First-principles data

r²SCAN predicts that CsSb2 in Fd-3m has a bulk modulus B of 32 GPa.